Computed values

crystal & space group & method & result & measured \\
\hline
Ca2Bi & I4/mmm & PBE & lattice constant a 4.864 Å; lattice constant c 17.03 Å; density 4.766 g/cm³; mean distance to the nearest neighbour 3.275 Å & a = 4.72, c = 16.54 Å (X-ray diffraction) \\
Mo6SbS8 & R-3 & GFN1-xTB (tight binding) & density of states within about 0.4 eV of the Fermi level 0.520 states/eV per atom & - \\